Computed values

crystal	functional	remark	static dielectric constant
a-(Y2O3)0.361(HfO2)0.639	DFT-r2SCAN	a learned potential made the glass	18.326
amorphous Ge43Si27Te30	DFT-r2SCAN	a learned potential made the glass	19.039
amorphous In60Ga40 oxide	DFT-r2SCAN	a learned potential made the glass	16.430
a-(SiO2)0.78(La2O3)0.22	DFT-r2SCAN	a learned potential made the glass	10.159